Computed values

TlIr2Sc4 in R-3m, no. 166 / vdW-DF-C09 (remark: doubtful: it includes the strain energy of another functional's geometry) / formation energy -0.7 eV per atom
Zn4PbS5 in I-4m2, no. 119 / MS0 / formation energy -0.7 eV per atom
VRe in P21/m / RPA@r2SCAN / formation energy -0.3 eV per atom
Mg3Pb3S2Se4 in Cm, no. 8 / DFT (r2SCAN) / formation energy -1.0 eV per atom
Pb3Te4 in R-3m / hybrid DFT (HSE06) (remark: doubtful: it includes the strain energy of another functional's geometry) / formation energy -0.2 eV per atom
CuAuO2 in R-3m, no. 166 / MACE-MPA-0 (machine-learned potential) / formation energy -0.2 eV per atom
Ti2CoPt2Si4 in P-3m1 / DFT (PBEsol) / formation energy -0.7 eV per atom
CuCo2Zr2 in C2/c, no. 15 / PET-OMat-S (machine-learned potential) / formation energy -0.3 eV per atom
BaPtTeS6 in P312 / DFT (PBEsol) / formation energy -0.5 eV per atom
MnTiTe8 in P422, no. 89 / DFT (r2SCAN) / formation energy -0.3 eV per atom
GaInNa2Se4 in I-4, no. 82 / AM05 / formation energy -0.8 eV per atom
Bi4As2Se3 in P-3m1 / r2SCAN+D4 (remark: doubtful: it includes the strain energy of another functional's geometry) / formation energy -0.2 eV per atom